Simulation summary

compound & system & method & remark & result \\
\hline
clean Cu(111) & reaction [C8H17S]* + Ru(tmm)(CO)3 → [C8H17S]Ru(tmm)(CO)2* + CO (Ru(tmm)(CO)3 = tricarbonyl(trimethylenemethane)ruthenium) at a full inhibitor layer of 1-octanethiol (bound by OctSH → C8H17S* + ½ H2; 6.1 per nm²), less one molecule per cell,, A = 1.48 nm², P = 10 Pa & transition-state theory on optB88-vdW//r²SCAN+rVV10 & not checked against measurements; a structure isn't fully relaxed; from a constrained structure, not a true saddle; other bonds change too; with estimated vibrations & Arrhenius activation energy at 250 °C, relative to the adsorbed state 3.32 eV; log10 of the first-order rate constant for reaction of the adsorbed species, in s⁻¹, at 250 °C -19.0; log10 of the fraction of impinging molecules that react at 250 °C -30.0 \\
In2O3 in the amorphous phase & In atom (bonded to 6 O; 3.40 Å from the defect) at an O vacancy holding two H (charge 0; as two H on metals; the missing O was bonded to 4 In; nearest metals In at 1.8 Å, In at 2.4 Å, In at 2.5 Å, In at 3.1 Å and In at 3.7 Å) & DFT (r2SCAN) & not checked against measurements; a learned potential made the glass; with the core hole its sign may differ & ΔE_B(In 1s, initial state) with respect to the pristine-film In average -0.64 eV; defect-induced initial-state shift in the In 1s binding energy of the same atom -0.04 eV \\
amorphous HfO2 on monolayer WSe2 & O atom (bonded to 2 Hf at 1.94 to 1.98 Å with an angle of 109°; 3.0 Å from the defect's centre; 1.2 Å into the amorphous HfO2 from the interface) at an O dangling bond (backed by one Hf) with F in place of the O (charge 0; 1.3 Å into the amorphous HfO2 from the interface) in a stack & r²SCAN ΔSCF on HSE06+D3(BJ) geometries & atoms' shifts narrowly missed their lab check; one small model of the interface & O 1s XPS peak shift toward higher binding energy from the average position inside the amorphous HfO2 before the defect is introduced -0.86 eV \\
non-crystalline In-Zn oxide of metal composition In:Zn = 1:1 & 36 Zn atoms, defect-free, melt-quenched sample 2 & DFT (r2SCAN) & not checked against measurements; a learned potential made the glass & width (standard deviation) of the distribution of initial-state 1s shifts over zinc atoms 0.23 eV; lowest initial-state Zn 1s BE shift relative to the site average -0.51 eV; largest upward shift of the Zn 1s core-level binding energy from its site-averaged value (initial-state model) 0.43 eV \\